Calculated properties

Task: estimate the DFT (PBEsol) result for indium gallium zinc oxide [R3m] (+2% biaxial strain in the (0001) plane) (remark: without LO-TO splitting).
Answer: highest phonon wavenumber at q = 0 (without LO–TO splitting) 625 cm-1

Task: estimate the r2SCAN meta-GGA result for KGeP [R3m].
Answer: atomic volume 25.2 A^3/atom

Q: What does vdW-DF2 give for stannite-type MnCu₂GeSe₄?
A: The atomic volume is 25.2 A^3/atom.

Task: estimate the DFT (PBEsol) result for AlScBiLaO₆ [R3].
Answer: effective mass of electrons 0.45 m0

Q: What does HSE06 hybrid DFT give for Nb₄B₂SnTe [P6̄m2]?
A: The atomic volume is 16.4 A^3/atom.

Q: What does RS-DDH+SOC give for HfCaGeO₅ [C2/c] (+3% biaxial strain in the (001) plane, other dimensions held)?
A: The calculated direct band gap is 6.342 eV.

Task: estimate the r2SCAN meta-GGA result for KNaPbHgCl6 [R3].
Answer: static relative permittivity 12.8

Task: estimate the r2SCAN meta-GGA result for CdHg3S3Te [Pmn21].
Answer: crystallographic density D_x 6.946 g/cm³, average nearest-neighbour interatomic distance 2.593 Å, a-axis length 8.575 Å, lattice constant b 7.444 Å, c 7.027 Å and average distance from Hg to its 4 nearest neighbors 2.639 Å

Q: What does r2SCAN meta-GGA give for Li₄IClBr₂ [I4̄]?
A: The min. optical phonon freq. at Γ (imag. as negative) is 66.50 cm-1, the average ε_∞ is 2.728, the polarization-averaged long-wavelength refractive index is 1.651 and the Δn (n_e − n_o) is 0.000.

Task: estimate the HISS result for BiK₂LiBr₆ [R3].
Answer: atomic volume 33.0 A^3/atom

Task: estimate the rVV10 result for ZrSc₄Mg₃ [P4/mmm].
Answer: calculated energy gap 0.00 eV

Task: estimate the HSEsol result for SnZnNb₄C₂ [P6̄m2].
Answer: atomic volume 14.8 A^3/atom

Task: estimate the MS2 result for rock-salt gallium monotelluride [Fm3̄m].
Answer: density of states N(E) averaged over approximately E_F ± 0.2 eV 0.375 states/eV per atom and mean Fermi speed 12.07 10⁵ m/s

Q: What does r2SCAN+rVV10 give for CoGe2 [Pnnm]?
A: The density of states N(E) averaged over approximately E_F ± 0.2 eV is 0.413 states/eV per atom.

Q: What does PET-MAD-S 1.6 (machine-learned potential) give for MgCdS2 [P-4m2]?
A: The mixing enthalpy with respect to F4̄3m MgS and F4̄3m CdS is -1.790 meV atom⁻¹.

Task: estimate the HISS result for GaIn₄P₅ [Imm2].
Answer: calculated energy gap 1.93 eV
Experiment gives Ga0.2In0.8P (alloy, F-43m) a band gap of 1.54 eV (single crystal, 300 K, direct, absorption).